Simulation summary

According to PBEsol ΔSCF on r2SCAN+rVV10 geometries, a C atom (bonded to N and 3 C) of gaseous (tert-butylimido)tris(diethylamido)tantalum (Ta(NtBu)(NEt2)3) (isolated molecule) (remark: its lab check passed, but lacked some of these elements) has a C 1s core ionization energy (vacuum-level reference, calibrated using one measured peak) of 290.94 eV and a C 1s XPS peak shift in binding energy, referenced to C with 4 bonded H neighbours in CH4 vapour of 0.10 eV.
At the PBE0-D3(BJ)/SMD//B3LYP-D4 with 12 explicit outer waters level, the reaction of [Sr(H2O)9]²⁺ with HPO4²⁻ in water to give [Sr(HPO4)(H2O)7] and 2 H2O (ligand, in any protonation state: phosphate) (remark: the same calculation in ωB97M-V/SMD missed its lab check; the method's mean absolute error on like measurements is 2.2 log units) shows a log10 K_assoc at T = 25 °C of 1.6.
According to r2SCAN meta-GGA, an O atom (bonded to 3 In and 1 Zn; 2.63 Å from the defect) at an O vacancy holding two H (charge +2; as one H on metal and a hydroxyl; the missing O was bonded to 3 In and 1 Zn; nearest metals Zn at 1.9 Å, In at 2.1 Å, In at 2.2 Å, In at 2.4 Å and In at 3.6 Å) in amorphous In-Ga-Zn oxide (In:Ga:Zn = 4:1:1) (remark: not checked against measurements; a learned potential made the glass; without the cell's charged background, about 0.2 eV higher per unit of positive charge; with the core hole its sign may differ) has an initial-state ΔBE(O 1s) vs. the O mean in the defect-free film of 0.15 eV and an initial-state oxygen 1s core-electron binding energy minus that of the same atom without the defect of 0.33 eV.
At the HSE06 on r2SCAN geometries level, an O atom (bonded to 2 In and 1 Ga; 3.55 Å from the defect) at interstitial H (charge -1; as a hydroxyl; nearest metals Ga at 2.3 Å, Zn at 2.5 Å, Ga at 2.7 Å, Ga at 2.8 Å and Zn at 3.0 Å) in low-density amorphous structure of InGaZnO4 at 4.75 grams per cubic centimetre (remark: such values missed their lab check; a learned potential made the glass; it may ionize in a larger cell; metals trap two of the electrons, and in HSE06 such forms are almost never as stable as charge +1; includes a lasting rearrangement of the glass) shows a ¹⁷O quadrupole coupling constant (C_Q) of 5.50 MHz.